First-principles data

r2SCAN gives F-segregated Ir(111)/wz-AlN(000-1) coincidence interface, N-terminated (preferred site, area per solute 0.77 nm², surface cell ratio 4:3, relative rotation 30°, residual AlN strain 1% / 1%) (remark: an idealized interface, with no sites tried inside the AlN) a shortest F-Al distance from the solute of 1.84 Å, a shortest F-Ir distance from the solute of 2.49 Å, a shortest F-N distance from the solute of 2.52 Å, a Bader charge of the F solute of -0.81 e and a Voronoi volume of the F solute of 13.3 Å³.